Computed values

r2SCAN+rVV10 gives TlSe-type TlInS₂ (I4/mcm) a net magnetic moment of 0.00 μB/atom.
r2SCAN+rVV10 gives VF₅ (P1) a net magnetic moment of 0.00 μB/atom.
r2SCANh gives Ca₅Ge₂Te₂ (Cmce) a net magnetic moment of 0.00 μB/atom.
r2SCAN meta-GGA predicts that AgNi₂SnTe₂ (P6₃/mmc) has a net magnetic moment of 0.00 μB/atom.
DFT (PBEsol) gives WFe₂Be₃ (P6/mmm) a net magnetic moment of 0.00 μB/atom.
HSEsol gives InGaTeO₆ (P3̄1c) a net magnetic moment of 0.00 μB/atom.
HSE06 hybrid DFT predicts that BaCuScSe₃ (Cmcm) has a net magnetic moment of 0.00 μB/atom.
r2SCAN+rVV10 gives CaGe₃ (R3̄m) a net magnetic moment of 0.00 μB/atom.
r2SCAN+U predicts that Sc₇IrMo₈O₃₂ (P1) (remark: the magnetic order is undecided) has a net magnetic moment of 0.12 μB/atom.
r2SCAN+rVV10 gives RhBi₂ (I4/mmm) a net magnetic moment of 0.00 μB/atom.
DFT (PBEsol) predicts that PbSiC2 (P3m1) has a net magnetic moment of 0.00 μB/atom.
r2SCAN meta-GGA predicts that YNbO₄ (P2/c) has a net magnetic moment of 0.00 μB/atom.
r2SCAN meta-GGA gives BaSi (P2₁2₁2₁) a net magnetic moment of 0.00 μB/atom.
r2SCAN meta-GGA predicts that Li₄₇MoO₂₄ (Pm) has a net magnetic moment of 0.00 μB/atom.
r2SCAN+rVV10 gives Al₂Te₂Se (Pm) a net magnetic moment of 0.00 μB/atom.
r2SCAN+rVV10 gives PbSn₂Te₄ (R3m) a net magnetic moment of 0.00 μB/atom.
r2SCAN+rVV10 gives KYNb₂Cl₁₂ (P4/mcc) a net magnetic moment of 0.00 μB/atom.
r2SCAN meta-GGA gives Sr₂Hf₃N₅ (R3̄m) a net magnetic moment of 0.00 μB/atom.
r2SCAN+rVV10 predicts that CdIn₆SnP₈ (F4̄3m) has a net magnetic moment of 0.00 μB/atom.
r2SCAN meta-GGA gives Pb3Ru3O10 (I41/amd) a net magnetic moment of 0.00 μB/atom.
r2SCAN meta-GGA gives CuTi₃S₆ (R3m) (remark: the magnetic order is undecided) a net magnetic moment of 0.09 μB/atom.
r2SCAN meta-GGA gives Pr₂TcO₅ (I4/m) (remark: 4f moments left out) a net magnetic moment of 0.00 μB/atom.
r2SCAN+rVV10 predicts that ordered SnTe₀.₇₅S₀.₂₅ (R3m) has a net magnetic moment of 0.00 μB/atom.
r2SCAN meta-GGA predicts that LiSr4B3N6 (Im-3m) has a net magnetic moment of 0.00 μB/atom.